- MnBeF6 (Imm2, No. 44): r2SCAN meta-GGA average discharge voltage to a 1.5 V cutoff vs. Li metal 3.16 V, lithium storage capacity with a lower cutoff voltage of 1.5 V 602 mAh/g, volume change on Li uptake down to 1.5 V 19 %
- MgMnF6 (R-3): r2SCAN meta-GGA average discharge voltage to a 1.5 V cutoff vs. Li metal 2.96 V, lithium storage capacity with a lower cutoff voltage of 1.5 V 555 mAh/g, volume change on Li uptake down to 1.5 V 18 %
- Fe2P2O7Cl2 (P-3, No. 147): r2SCAN meta-GGA average discharge voltage to a 1.5 V cutoff vs. Li metal 2.71 V, lithium storage capacity with a lower cutoff voltage of 1.5 V 545 mAh/g, volume change on Li uptake down to 1.5 V -21 %, capacity fraction attributable to Fe if fully reduced 83 %
- Co3(AsO4)2 (P-1): r2SCAN+U average discharge voltage to a 1.5 V cutoff vs. Li metal 2.65 V, lithium storage capacity with a lower cutoff voltage of 1.5 V 354 mAh/g, volume change on Li uptake down to 1.5 V 25 %, capacity fraction attributable to Co if fully reduced 100 %